[DFT (PBEsol)] three-coordinated fluorine with a neighboring yttrium atom in a 3 nm HfO2 dielectric with a 1.4 nm SiO2 underlayer: equivalent oxide thickness = 2.08 nm